Simulation summary

crystal & symmetry & system & theory & remark & highest optical phonon frequency at Γ [1/cm] \\
\hline
CsPbIrH6 & P3m1 & on the lattice of RbPbIrH6 & DFT-PBEsol & without LO-TO splitting & 2055 \\
AlNbO4 & No. 65 & lattice fixed to that of TiNbO4 & hybrid DFT (HSE06) & without LO-TO splitting & 769 \\
ordered CsNa0.5Li0.5Te0.25Se0.75 & No. 42 & - & hybrid DFT (HSE06) & without LO-TO splitting & 277 \\
Sc2BiO2 & No. 139 & - & DFT (r2SCAN) & without LO-TO splitting & 591 \\
SnCd5S2Te4 & Cm & - & PET-OMAD-S (machine-learned potential) & without LO-TO splitting & 185 \\
Ba4BiSb3O10 & No. 1 & - & DFT-PBEsol & without LO-TO splitting & 630 \\
WSn2S5Te & No. 156 & - & r2SCAN+D3(BJ) & without LO-TO splitting & 410 \\
SnH4 & No. 15 & P = 3 GPa & HSE06+D3 & without LO-TO splitting & 1980 \\
SnSTe & No. 24 & - & DFT (LDA) & doubtful: it relaxed to a cell whose proportions differ from the given one's by over 8%; without LO-TO splitting & 317 \\
La2ScAg3 & P4/mmm & - & DFT-PBEsol & without LO-TO splitting & 179 \\
ordered Ag2Te0.5Se2.5 & No. 87 & - & DFT-PBEsol & without LO-TO splitting & 176 \\
Sr2Bi2O2Te3 & C2/m & - & DFT-PBEsol & without LO-TO splitting & 492 \\